Computed values

compound & symmetry & system & theory & remark & result \\
\hline
gas-phase reaction Sb(NMe2)3 → Sb(NMe2)2 + NMe2 & - & - & CCSD(T)//PBE0-D3(BJ) & not checked against measurements & reaction enthalpy for bond cleavage at 298 K 237.7 kJ mol⁻¹ \\
hexagonal AuInLu & P$\bar{6}$2m & r2SCAN-optimized geometry & PBEsol + Boltzmann transport with a constant mean free path & not checked against measurements & transverse orbital magnetoresistance ratio averaged over three axes for field times mean free path of 100 T nm 1.4 %; transverse orbital magnetoresistance ratio averaged over three axes for field times mean free path of 1000 T nm 34 %; three-axis-averaged longitudinal orbital magnetoresistance at Bλ = 100 T·nm 0.68 %; three-axis-averaged longitudinal orbital magnetoresistance at Bλ = 1000 T·nm 13 % \\
gas-phase ion-pair formation e⁻ + Co(MeCp)(CO)2 → Co(MeCp)(CO)⁻ + CO⁺ + e⁻ & - & - & ωB97M-V//ωB97X-D3(BJ) & not checked against measurements; the double hybrid and the other functionals disagree; spin-contaminated & 0 K thermochemical threshold energy 14.58 eV \\
amorphous indium gallium zinc oxide with an atomic ratio of In:Ga:Zn = 5:1:6 & - & In atom (bonded to 6 O at 2.12 to 2.32 Å), undefected host, quenched structure no. 3 & HSE06 on r²SCAN geometries & such values missed their lab check, which had only other elements; a learned potential made the glass & ¹¹⁵In NQCC (C_Q) 194 MHz \\
adatom-bearing Rh(111) & - & reaction Rh(HCOO)* → Rh(HCOO)(g) at the added Rh atom (originally bonded to 3 Rh), periodic surface cell, 1.55 nm² in area & RPBE//r²SCAN+rVV10 & not checked against measurements; its electronic state is in doubt; r2SCAN+rVV10's magnetism here may be an artefact & E$_{des}$(etch product) 3.31 eV \\
B20 CoSi & P2$_1$3 & antisite Si on the Co sublattice (SiCo) & DFT (PBEsol) & not checked against measurements & V$_{rel}$ 5.7 Å^3; slope of the defect formation energy versus biaxial strain in the (001) plane (tensile positive) -104 meV/%; formation energy change per unit tensile strain under [100] uniaxial stress -37 meV/% \\
Si-decorated Σ5 (210)[001] symmetric tilt GB in face-centred cubic Cu & - & substituted for Cu, areal solute concentration 1.17 atoms/nm² & LAK + Landauer transport & the same calculation in r2SCAN missed its lab check on pure metals' clean boundaries; may not be converged & Δγ$_{GB}$ (specific resistance change from the clean GB) 0.054 fΩ m²; specific resistance 0.199 fΩ m²; average electron reflection coefficient 18.7 %; ballistic Landauer conductance per unit area 0.9386 ×10¹⁵ S/m² \\
initially bare surface of amorphous InGaZnO$_4$ with sulfur replacing 0.9 oxygen atoms per square nanometer & - & periodic surface cell, 1.16 nm² in area & r²SCAN+rVV10 & from a provisional projection; one patch of a glass that a learned potential made & mean ICOHP of the intact Zn–O back bonds before modification, for surface Zn bonded to 1 S of the added atoms -1.80 eV; mean ICOHP per intact Zn–O back bond in the modified surface, surface Zn carrying 1 added S -1.77 eV \\
gas-phase reaction CoCl2(NH2Me) → CoCl2 + MeNH2 & - & - & a collision-limit estimate on CCSD(T)//PBE0-D3(BJ) & not checked against measurements; the program warned about an electronic state & log10 of the upper-bound first-order rate constant (s⁻¹) in the high-pressure limit at 200 °C 3.0; log10 of the upper-bound first-order rate constant (s⁻¹) in the high-pressure limit at 300 °C 5.4; log10 of the upper-bound first-order rate constant (s⁻¹) in the high-pressure limit at 400 °C 7.0 \\
polar o-phase (Pca21) ZrO$_2$ (011) film with 8 layers of metal ions and vacuum on both sides & - & polar axis: c, cell area: 38 Å², adsorbed H$_2$O: 1 per face, H⁺ moved from positive to negative face: 1 & r²SCAN+rVV10 & not checked against measurements & average bond length in cation layer 1 from the positive polar surface 2.092 angstrom; average bond length in cation layer 2 from the positive polar surface 2.143 angstrom; average bond length in cation layer 3 from the positive polar surface 2.152 angstrom; average bond length in cation layer 4 from the positive polar surface 2.149 angstrom; average bond length in cation layer 5 from the positive polar surface 2.148 angstrom; average bond length in cation layer 6 from the positive polar surface 2.146 angstrom \\
the aqueous equilibrium C4H16N3³⁺ ⇌ C4H15N3²⁺ + H⁺ & - & ligand, in any protonation state: diethylenetriamine & ωB97M-V/SMD//B3LYP-D4 with 12 explicit outer waters & the method's mean absolute error on like measurements is 1.1 log units & pKa (25 °C) 5.6; ΔG° of reaction at 25 °C 32.0 kJ mol⁻¹ \\
cubic Al$_3$Sc & Pm$\bar{3}$m & Zn-on-Al substitution (ZnAl) & r²SCAN + defect scattering theory & not checked against measurements & dilute-limit defect resistivity per at.% 1.21 μΩ cm per at.% \\
Ag substituting for Se in free-standing monolayer 2H-MoSe$_2$ & - & - & dielectric-dependent range-separated hybrid r²SCAN & - & equilibrium charge state at midgap 0.00 e; highest stable charge state 1 e; most negative thermodynamically stable charge -1 e \\
gas-phase dissociative ionization e⁻ + SnMe3(OSiH3) → SnMe3⁺ + SiH3O + 2 e⁻ & - & - & B2GP-PLYP-D3(BJ)//ωB97X-D3(BJ) & not checked against measurements & 0 K thermochemical threshold energy 10.76 eV \\
interstitial hydrogen in amorphous indium gallium zinc oxide (In:Ga:Zn = 1:4:1) & - & site-averaged value & r²SCAN + transition-state theory & a learned potential made the glass; not checked against measurements; in r2SCAN it would probably ionise first at some sites & log10 rate constant (s⁻¹) at 100 °C for M–H → M′–H transfer over the lowest barrier, q = -1 1.2; log10 rate constant (s⁻¹) at 250 °C for M–H → M′–H transfer over the lowest barrier, q = -1 4.5; log10 rate constant (s⁻¹) at 400 °C for M–H → M′–H transfer over the lowest barrier, q = -1 6.4 \\
amorphous indium gallium zinc oxide with an atomic ratio of In:Ga:Zn = 5:1:3 & - & O atom (bonded to 2 In and 2 Zn; 3.61 Å from the defect) at an O vacancy holding two H (charge +2; as one H on metal and a hydroxyl; the missing O was bonded to 3 In and 1 Zn; nearest metals In at 2.0 Å, In at 2.5 Å, In at 2.6 Å, Zn at 2.6 Å and In at 3.6 Å) & LAK on r²SCAN geometries & such values missed their lab check; a learned potential made the glass & nuclear quadrupole coupling constant C_Q of ¹⁷O 2.43 MHz \\